Computed values

Q: What does DFT-r2SCAN give for Zn2CaN2 (space group Ibca)?
A: The average volume per atom is 13.8 A^3/atom.